DFT results

An isolated [10-10] nanowire with a diameter of 0.94 nm, made of ruthenium [P63/mmc] (24-atom repeat unit) was studied in r²SCAN (remark: magnetic here, unlike the bulk, perhaps spuriously; functionals differ widely on its moments), where its density of states at the Fermi level equals 0.855 states/(eV atom).

Within LDA on PBEsol geometries, Si randomly substituted for W in tungsten carbide [P-6m2] (W-site fraction 24%, overall site fraction 11.8/100) (remark: some light atoms bonded to each other) is found to have a density of states at the Fermi level of 0.24 states/(eV atom).